Computed values

crystal  symmetry  case  method  remark  result
gaseous Co(OAc)2  -  name: bis(acetato)cobalt  ωB97M-V//ωB97X-D3(BJ)  an electronic state is unsure  Co 3d character of the orbital vacated on vertical ionization 90 %; Co 4s character of the orbital vacated on vertical ionization 5 %; rms radius of the hole orbital for vertical ionization 0.9 Å
rock salt tantalum(IV) carbide  Fm-3m  -  optB88-vdW//rev-vdW-DF2  not checked against measurements  free energy of formation at 200 °C from harmonic phonons -0.664 eV atom⁻¹; free energy of formation at 300 °C from harmonic phonons -0.663 eV atom⁻¹; free energy of formation at 400 °C from harmonic phonons -0.662 eV atom⁻¹
a-WO<sub>3</sub> surface (4.1 OH nm⁻²) representing the native oxide of tungsten  -  reaction HfCp2Me2 → Hf(C5H5)2Me* + Me* (HfCp2Me2 = bis(cyclopentadienyl)dimethylhafnium), 1.46 nm² cell, gas at 10 Pa  transition-state theory on r2SCAN+rVV10  this method missed its lab check on sticking probabilities; one patch of a glass that a learned potential made; with estimated vibrations  log₁₀ of the Arrhenius prefactor for the surface reaction starting from the adsorbed state, in s⁻¹, at 250 °C 11.9; log10 k<sub>fwd</sub> (k<sub>fwd</sub> in s⁻¹, adsorbed reactant) at 250 °C 6.7
amorphous InGaZnO4  -  O atom (bonded to 2 In, 1 Ga and 1 Zn; 3.11 Å from the defect) at an O vacancy holding one H (charge +1; as H on metal; the missing O was bonded to 1 Ga and 3 Zn; nearest metals Zn at 1.8 Å, Zn at 1.9 Å, Zn at 2.6 Å, Ga at 3.0 Å and In at 3.4 Å)  r2SCAN meta-GGA  not checked against measurements; a learned potential made the glass; without the cell's charged background, about 0.2 eV higher per unit of positive charge; with the core hole its sign may differ  O 1s binding energy shift in the initial-state approximation, relative to the O mean in the pristine film -0.39 eV; initial-state chemical shift of the O 1s XPS binding energy from the same atom's defect-free value -0.06 eV
hydroxyl-terminated MgO(111) with 13.1 bridging OH groups per square nanometer  -  Mg atom (in HMgO; bonded to O, and to 3 O of the surface) of the adsorbed product of the step O-Mg(C5H5)* + H2O → O-Mg(OH)* + CpH (earlier: MgCp2 binds at O-H and loses Cp as CpH), coverage 1.09 per nm²  PBEsol ΔSCF on r2SCAN+rVV10 geometries  its lab check passed, but had no case like this; the product may have lower forms  XPS chemical shift of Mg 2p3/2 from the substrate component 0.89 eV
Ir_Ta in a-Ta<sub>50</sub>Si<sub>20</sub>N<sub>30</sub>  -  mean over sites  PBEsol on r2SCAN geometries  not checked against measurements; a learned potential made the glass; sites were chosen for an easy hop of the host's atom  defect-pair binding energy with a neighbouring V_Ta (positive: attractive, negative: repulsive) 0.05 eV; vacancy-mediated migration barrier into an adjacent Ta vacancy 1.13 eV; Q − Q<sub>self</sub> for the vacancy hop, with Ta as the self-diffusing atom (barrier difference less binding) -0.65 eV
a-SiO<sub>2</sub> (4.1 OH/nm²)  -  reaction O-H* + MoCl5 → O-MoCl4* + HCl at a full inhibitor layer of butylphosphonic acid (bound by BuPO3H2 + OH* → PC4H10O3* + H2O; 3.4 per nm²), 1.45 nm² cell  rev-vdW-DF2//r2SCAN+rVV10  not checked against measurements; one patch of a glass that a learned potential made; the slab has a lower form  energy of the separated products relative to the separated reactants 0.78 eV
B-Ta2O5  C2/c  Sb on Ta's site  DD-RSH-CAM  -  0–0 transition energy for electron capture starting from charge state +1 4.13 eV; lattice relaxation energy for electron capture by the +1 charge state 1.66 eV; mean phonon energy of the q → q − 1 electron-capture transition with q = +1 52 meV; lower bound on the HR factor for electron capture at charge +1 31.6; configuration-coordinate crossing-point barrier for electron capture by the +1 charge state 0.92 eV; vertical emission energy for radiative electron capture by the +1 state 2.47 eV